Computed values

BaZnOSe (space group Cmcm)
functional: DFT (PBEsol)
static k value: 20.9

SrSbO₂Cl (space group Cmcm)
functional: GAM
static k value: 14.2